DFT results

GaHgSbTe (space group #24) by HSEsol => formation energy -0.23 eV/atom
Ta5NaK4O15 (space group #25) by r²SCANh => formation energy -2.92 eV/atom